We ran PET-OMat-S (machine-learned potential) on InGaAsP (space group P1) and found that its total-energy difference E − E(ordered Pmc21) is 15.95 meV per atom.
When trigonal Hg₂SSe (space group P3m1) is calculated with Stillinger-Weber (force field), the total-energy difference E − E(ordered Pmc21) is 3.352 meV per atom.
When monoclinic PbSnS₂ (space group P2₁/m) is calculated with rSCAN (remark: doubtful: it includes the strain energy of another functional's geometry), the total-energy difference E − E(ordered Pmc21) is 18.11 meV per atom.
We ran r2SCAN on orthorhombic PtNiSi₂ (space group Pmn2₁) (Pm order with 100% unlike pairs) (remark: doubtful: it includes the strain energy of another functional's geometry) and found that its total-energy difference E − E(ordered Pmc21) is 13.16 meV per atom.